Simulation summary

Within HSE03, CuV9 (010) in Cmmm, no. 65 (7.9 Å film) is found to have a theoretical band gap of 0.00 eV.
Within GAM, a neutral Cd-on-Zn antisite (site 1 of 3) in Cd2Zn3S3Se2 in Cm (30-atom cell, from the pure elements) (remark: doubtful: it includes the strain energy of another functional's geometry) is found to have a formation energy of 0.24 eV.
CInZr3 in C2/m, no. 12 was studied in DFT (PBEsol), where its density of states within about 0.2 eV of the Fermi level equals 0.472 states/eV per atom, its shear modulus (Hill average) equals 64.34 GPa, its Young's modulus (Hill average) equals 164.4 GPa, its Poisson's ratio (Hill average) equals 0.278, its longitudinal speed of sound in a polycrystal equals 5.418 km/s and its transverse speed of sound in a polycrystal equals 3.006 km/s.
Within PET-MAD-S 1.6 (machine-learned potential), Ag2HgGeS2Se2 in Fmm2 is found to have a formation energy of -0.27 eV per atom.
Within DFT-LDA, BaSrTaNbO6 in F-43m is found to have a reflectance at 589 nm of 8.090 %, a refractive index at 589 nm of 0.872, an extinction coefficient at 589 nm of 0.539, a refractive index at 193 nm of 2.077 and an extinction coefficient at 193 nm of 1.605.
Within DFT-LDA, Ag2CaGe2 in I4/mmm, no. 139 is found to have a theoretical band gap of 0.00 eV.
GaInSrZn2 (100) in I4mm, no. 107 (4.4 Å film) was studied in DFT (PBEsol), where its density of states within about 0.2 eV of the Fermi level equals 0.659 states/eV per atom.
Within r²SCAN+D4, Cu4La5Zn (110) in P4/mmm, no. 123 (10.2 Å film) is found to have a density of states within about 0.2 eV of the Fermi level of 0.962 states/eV per atom.